Calculated properties

## reaction O2* → 2 O* on Si-terminated HfSi(210) (axes b < c < a)
rev-vdW-DF2 results
remark: it probably has a faster way to split; the saddle is mainly another motion than the bond's breaking
length of the breaking O-O bond at the TS: 1.45 Å
imaginary frequency of the transition state (magnitude, rigid slab): 117 cm^-1
net atomic Bader charges summed over the adsorbate in the transition state: -1.18 e
zero-point energy correction to the forward activation energy: -0.01 eV